Simulation summary

Within PBE, ordered In0.375Ga0.375Al0.25As [P3m1] ((0001) biaxial strain, ε = -1.2%) is found to have a volume per atom of 25.4 Å^3/atom.